formula, space group, case, method, remark, "formation energy relative to that of off-center Cl on Al's site, at the 2d Al site [eV]"
CuAl, C2/m, "Cl at a vacancy of Cu near Cu on Al's site, in place of one Al atom on the 2d site, with β = 125°", RPBE, not checked against measurements, -0.21